| compound | symmetry | system | method | remark | result |
|---|---|---|---|---|---|
| GaSb5Te9 | P3m1 | - | LDA | doubtful: it includes the strain energy of another functional's geometry | formation energy -0.11 eV per atom |
| Pd$_5$AuCu$_8$ | Amm2 | - | optB88-vdW | - | density of electronic states g(E) within roughly 0.4 eV on either side of the Fermi level 0.410 states/eV per atom |
| BiGaSeO$_6$ | P312 | on the lattice of BiGaTeO6 | DD-r2SCANH | - | calculated electronic band gap 3.42 eV |
| Y4Ru2NiGa | R-3m | on the lattice of Sc4Ru2NiGa | GGA-PBEsol | - | calculated electronic band gap 0.00 eV |
| Ni6Pd2Sn3Sb | Pmm2 | - | optB88-vdW | - | density of electronic states g(E) within roughly 0.4 eV on either side of the Fermi level 0.658 states/eV per atom |
| Fe3CoPt4 | C2/m | - | PBEsol+DMFT | - | maximum dynamically screened moment of a d shell in the paramagnetic state 2.601 μB; largest instantaneous d-electron local moment 2.829 μB |
| CdHg$_5$S$_2$Te$_4$ | P3m1 | - | SG4 | without LO-TO splitting | highest optical phonon frequency at Γ 257 cm-1 |
| Ag2ZnAlTe4 | C2 | - | GGA-PBEsol | - | density of electronic states g(E) within roughly 0.4 eV on either side of the Fermi level 0.491 states/eV per atom |
| Ti$_4$PdCu | Cmmm | - | PET-OMat-S (machine-learned potential) | - | θ$_D$ from the mean sound velocity 322.5 K |
| Li$_7$Mg$_5$Ni$_4$Ag$_2$ | Cm | -0.5% biaxial strain in the (001) plane | PET-OMAD-S (machine-learned potential) | - | E$_{strain}$ 0.248 meV per atom; mean in-plane normal stress in the tension-positive convention -0.535 GPa |
| TiZr$_2$Ru$_4$Ge$_2$Si$_2$ | Immm | - | r²SCAN | - | cell volume per atom 15.7 Å^3/atom |
| Ta5Rh | Cmmm | +2% uniaxial strain along [100] | PET-OMAD-S (machine-learned potential) | - | cell volume per atom 17.0 Å^3/atom |